ωB97M-V//r2SCAN+rVV10 gives the reaction O-H* + ZnMe2 → O-ZnMe* + CH4 (first ligand exchange) on hexagonal wurtzite ZnO(0001) surface hydroxylated with 5.6 bridge-bonded OH per nm² (1.08 nm² surface cell) (remark: not checked against measurements; the polar slab has an unscreened field) an adsorption energy before reaction (negative if bound) of -1.01 eV, a reaction energy (from the separated reactants to the separated products) of -1.20 eV, a reaction energy (from the separated reactants to the adsorbed products, before desorption) of -1.45 eV and a desorption energy of the gaseous product of 0.25 eV. ωB97M-V//ωB97X-D3(BJ) predicts that the gas-phase fragmentation of SiCl(OH)⁺ to Cl⁺ and neutral Si(OH) (remark: not checked against measurements) has a dissociation energy at 0 K of 8.28 eV. PBEsol ΔSCF on HSE06 geometries predicts that a Ga atom (bonded to 1 H at 1.88 Å and 4 N at 1.97 to 2.00 Å; bonded to the added H; 4.0 Å into the GaN from the interface at the N face (000-1) of GaN) at interstitial H (charge -1; 4.6 Å into the GaN from the interface at the N face (000-1) of GaN) in a stack of SiO$_2$/GaN (polar faces) (remark: atoms' shifts narrowly missed their lab check; one small model of the interface) has a core-level Ga 2p binding-energy shift (relative to the mean line inside the GaN without the defect) of -0.58 eV, an initial-state part of the Ga 2p shift (relative to the mean line inside the GaN without the defect) of -0.59 eV and a final-state (screening) part of the Ga 2p shift (relative to the mean line inside the GaN without the defect) of 0.01 eV. ωB97M-V//ωB97X-D3(BJ) predicts that gaseous IrCp(NCMe) (name: (acetonitrile)(cyclopentadienyl)iridium) (remark: the singlet is spin-contaminated, so the true gap is probably about twice this) has an electronic energy of the singlet relative to the triplet of 0.23 eV. RPBE//rev-vdW-DF2 predicts that *Ta(CH$_3$)$_3$Cl$_2$ + *SiI$_3$ → *Ta(CH$_3$)$_3$Cl + *SiClI$_3$ on Si-terminated TaSi$_2$(10$\bar{1}$2) (remark: this method puts whole depositions too far uphill) has a reaction energy (each species adsorbed separately) of 0.48 eV. RPBE//r2SCAN+rVV10 gives the reaction Hf(CH3)* + 3 F* → HfF3(CH3)(g) at the added Hf atom (originally bonded to 6 F) on HfF$_4$(100) with a single HfF$_4$ unit added (1.52 nm² surface cell) (remark: not checked against measurements) a desorption energy of the etch product of -0.28 eV. r2SCAN with semicore states predicts that an O atom (bonded to 3 In at 2.11 to 2.14 Å) in In$_2$O$_3$ in the amorphous state (pristine structure from quench run 1) (remark: such values missed their lab check; a learned potential made the glass) has a quadrupole coupling C_Q of ¹⁷O of 4.78 MHz. PBEsol ΔSCF on r2SCAN+rVV10 geometries gives a surface Cu atom (bonded to 9 Cu, and to O of the adsorbate; 0.1 Å above the adsorbate-free surface's top heavy atom; one of 2 alike) beside the adsorbed product of the step MoO2Cl2 → MoO2Cl* + Cl* on bare Cu(111) slab (at a coverage of 1.14/nm²) (remark: its lab check passed, but had no case like this; the product may have lower forms) a core-level Cu 2p3/2 binding energy (from the Fermi level, calibrated to one measured line) of 932.69 eV and a core-level Cu 2p3/2 binding-energy shift (relative to the substrate's own line) of -0.12 eV. ωB97M-V//ωB97X-D3(BJ) gives the gas-phase dissociation BCl(NMe2)2⁺ → BCl(NMe2) + NMe2⁺ (remark: not checked against measurements; a ground state's spin is unsure; the ion is taken intact, though it has a lower isomer) a dissociation energy at 0 K of 5.68 eV. ωB97M-V//ωB97X-D3(BJ) gives the gas-phase dissociation CF3SO3H⁻ (in loosely held pieces) → CF3SO2 + OH⁻ (parent molecule: trifluoromethanesulfonic acid) (remark: not checked against measurements) a dissociation energy at 0 K of 3.71 eV. r2SCAN-D4/SMD//B3LYP-D4 gives the aqueous cleavage of the Sn-O bond of Sn(OH)3-OZn(OH)(H2O)2 (a cluster model of an oxide of In, Ga, Zn or Sn, such as IGZO or ITO) by HF (3 extra explicit H2O, [etchant] = 1 M, incoming ligand coordinates to the metal first) (remark: this method missed its lab check; the metal has fewer neighbors than in many solids, so may react far more easily than its film; the metal may hold too few waters; ωB97M-V's barriers on metals are below measured ones; forms with a further bridge, which can be much lower, were left out) a Gibbs energy barrier at 25 °C (largest rise from the reactants or any minimum reached first) of 62.8 kJ/mol and a log10 of the Eyring rate per bond in s⁻¹ (25 °C, 1 mol/L of etchant) of 1.8. PBEsol ΔSCF on r2SCAN+rVV10 geometries predicts that an O atom (bonded to 3 Ru of the surface) of the adsorbed product of the step OMe* → O* + CH3* (earlier: OMe is adsorbed alone) on bare Ru(0001) slab (at a coverage of 0.99/nm²) (remark: the product may have lower forms) has a core-level O 1s binding energy (from the Fermi level, calibrated to one measured line) of 530.66 eV.